{"formula": "CoAl2Ge", "sg": "C2/m, No. 12", "case": "non-spin-polarized", "xc": "r²SCAN", "formation enthalpy [eV per atom]": -0.14}
{"formula": "Hf3O4", "sg": "P-1, No. 2", "xc": "r²SCAN", "formation enthalpy [eV per atom]": -3.21}
{"formula": "Sr4Bi2Te", "sg": "I-42d, No. 122", "xc": "optB86b-vdW", "formation enthalpy [eV per atom]": -1.24}
{"formula": "Fe4V3O12", "sg": "R-3, No. 148", "xc": "r2SCAN+U", "formation enthalpy [eV per atom]": -1.98}
{"formula": "Zn2GaO3(NO3)", "sg": "P-62m, No. 189", "xc": "r2SCAN+rVV10", "formation enthalpy [eV per atom]": -0.99}
{"formula": "CaFe12O19", "sg": "P63/mmc", "xc": "r2SCAN+U", "formation enthalpy [eV per atom]": -1.78}
{"formula": "V2MoO5", "sg": "Cc, No. 9", "xc": "r2SCAN+U", "formation enthalpy [eV per atom]": -2.30}
{"formula": "CaZr5C3", "sg": "C2/m, No. 12", "xc": "r²SCAN", "formation enthalpy [eV per atom]": -0.66}
{"formula": "Ti2Mo3Al5", "sg": "Cmmm, No. 65", "xc": "r²SCAN", "formation enthalpy [eV per atom]": -0.29}
{"formula": "CuCoO(AsO4)", "sg": "Pnma, No. 62", "xc": "r2SCAN+U+rVV10", "formation enthalpy [eV per atom]": -1.15}
{"formula": "Ba2CrMnRu2H12", "sg": "Pc, No. 7", "xc": "r2SCANh", "formation enthalpy [eV per atom]": -0.42}
{"formula": "HfTi4Se10", "sg": "P-3m1, No. 164", "xc": "r2SCAN+rVV10", "formation enthalpy [eV per atom]": -1.34}
{"formula": "Co2IrBi", "sg": "Pmmn, No. 59", "xc": "r2SCAN+rVV10", "formation enthalpy [eV per atom]": 0.13}
{"formula": "orthorhombic FeTe2", "xc": "r2SCAN+rVV10", "formation enthalpy [eV per atom]": -0.10, "experiment": "formation enthalpy = -17.2 kcal/mol, or -0.249 eV/atom (298 K)"}
{"formula": "NbWCo2", "sg": "P-1, No. 2", "xc": "r²SCAN", "formation enthalpy [eV per atom]": -0.02}
{"formula": "CaGa2WTe6", "sg": "P1, No. 1", "xc": "r²SCAN", "formation enthalpy [eV per atom]": -0.56}